r²SCAN run on sodium yttrium chloride(11-20) (#148), 7.0 Å slab (remark: doubtful: it includes the strain energy of another functional's geometry) finished: surface formation energy = 0.31 J m⁻²
MACE-MPA-0+D3(BJ) (machine-learned potential) run on bismuth niobate(0 1 0) (#13), 5.7 Å slab finished: surface formation energy = 0.64 J m⁻²